Task: estimate the HISS result for the Os<sub>Ti</sub> defect in tetragonal SrTiO<sub>3</sub> in I4/mcm, tetragonal (N↑ − N↓ equivalent to 2 μB at q = 0 and 1 μB at q = -1) (remark: depends on the cell's size; may include a distortion of the host itself; such values missed their lab check).
Answer: vertical defect-to-conduction-band transition energy, initial charge -1 1.45 eV and vertical transition energy for radiative hole capture, initial charge state -1 2.61 eV